Simulation summary

Calculations on the dissociation of adsorbed TiF2 into adsorbed TiF and F on the N/Ti-terminated TiN(100) surface with harmonic transition-state theory on rev-vdW-DF2 (remark: this method missed its lab check on barriers) yield a log10 of the forward rate coefficient in s⁻¹ at 200 °C of -3.1, a log10 of the forward rate coefficient in s⁻¹ at 300 °C of -0.2, a log10 of the forward rate coefficient in s⁻¹ at 400 °C of 1.9 and a common logarithm of the rate constant of the back reaction in s⁻¹ per site, at 300 °C and unit coverages of 12.4.

With harmonic transition-state theory on rev-vdW-DF2, we obtain for the dissociation of adsorbed SiH2Cl2 into adsorbed SiHCl2 and H on the Ni/Si-terminated NiSi(111) surface (remark: this method missed its lab check on barriers) a log10 of the forward rate coefficient in s⁻¹ at 200 °C of 9.8, a log10 of the forward rate coefficient in s⁻¹ at 300 °C of 10.1, a log10 of the forward rate coefficient in s⁻¹ at 400 °C of 10.3, a common logarithm of the rate constant of the back reaction in s⁻¹ per site, at 300 °C and unit coverages of -0.3 and a log10 γ at 300 °C, γ = reaction probability per gas-surface collision of -2.4.

Calculations on the surface reaction MoO2(NH)(ads) → MoO(NH)(ads) + O(ads) on the Mo/N-terminated (001) plane of β-Mo2N with harmonic transition-state theory on optB88-vdW//rev-vdW-DF2 (remark: the same calculation in rev-vdW-DF2 missed its lab check on barriers; the saddle has no imaginary mode on a rigid slab) yield a log10 of the forward rate coefficient in s⁻¹ at 200 °C of 3.3, a log10 of the forward rate coefficient in s⁻¹ at 300 °C of 5.0, a log10 of the forward rate coefficient in s⁻¹ at 400 °C of 6.2 and a common logarithm of the rate constant of the back reaction in s⁻¹ per site, at 300 °C and unit coverages of 6.4.

Calculations on the reaction cyclo[CH2CH2CH2CH2CH]* → cyclo[CH2CH2CH2CHCH]* + H* on Ni(111) with harmonic transition-state theory on RPBE//rev-vdW-DF2 yield a log10 of the forward rate coefficient in s⁻¹ at 200 °C of 11.7, a log10 of the forward rate coefficient in s⁻¹ at 300 °C of 11.9, a log10 of the forward rate coefficient in s⁻¹ at 400 °C of 12.1 and a common logarithm of the rate constant of the back reaction in s⁻¹ per site, at 300 °C and unit coverages of 7.7.

With harmonic transition-state theory on RPBE//rev-vdW-DF2, we obtain for decomposition of adsorbed (CH3)2NNH2 to adsorbed N(CH3)2 and adsorbed NH2 on the Ru(0001) surface a log10 of the forward rate coefficient in s⁻¹ at 200 °C of 10.3, a log10 of the forward rate coefficient in s⁻¹ at 300 °C of 10.8, a log10 of the forward rate coefficient in s⁻¹ at 400 °C of 11.2, a common logarithm of the rate constant of the back reaction in s⁻¹ per site, at 300 °C and unit coverages of -2.0 and a log10 γ at 300 °C, γ = reaction probability per gas-surface collision of -3.4.

With harmonic transition-state theory on r²SCAN+rVV10//rev-vdW-DF2, we obtain for the dissociation of adsorbed AlCl2F into adsorbed AlCl2 and F on the Al/Ir-terminated IrAl(110) surface (remark: the same calculation in rev-vdW-DF2 missed its lab check on barriers; the saddle is mainly another motion than the bond's breaking) a log10 of the forward rate coefficient in s⁻¹ at 200 °C of 0.7, a log10 of the forward rate coefficient in s⁻¹ at 300 °C of 2.9, a log10 of the forward rate coefficient in s⁻¹ at 400 °C of 4.4, a common logarithm of the rate constant of the back reaction in s⁻¹ per site, at 300 °C and unit coverages of 10.0 and a log10 γ at 300 °C, γ = reaction probability per gas-surface collision of 0.0.

With harmonic transition-state theory on r²SCAN+rVV10//rev-vdW-DF2, we obtain for *N2O → *NO + *N over Cu(111) (remark: the same calculation in rev-vdW-DF2 missed its lab check on barriers) a log10 of the forward rate coefficient in s⁻¹ at 200 °C of -1.7, a log10 of the forward rate coefficient in s⁻¹ at 300 °C of 0.4, a log10 of the forward rate coefficient in s⁻¹ at 400 °C of 2.0, a common logarithm of the rate constant of the back reaction in s⁻¹ per site, at 300 °C and unit coverages of 7.4 and a log10 γ at 300 °C, γ = reaction probability per gas-surface collision of -11.9.

Calculations on the dissociation of adsorbed AlH(N(CH3)3) into adsorbed AlH and adsorbed N(CH3)3 on Rh(111) with harmonic transition-state theory on rev-vdW-DF2 (remark: this method missed its lab check on barriers) yield a log10 of the forward rate coefficient in s⁻¹ at 200 °C of 1.2, a log10 of the forward rate coefficient in s⁻¹ at 300 °C of 3.4, a log10 of the forward rate coefficient in s⁻¹ at 400 °C of 4.9 and a common logarithm of the rate constant of the back reaction in s⁻¹ per site, at 300 °C and unit coverages of 6.7.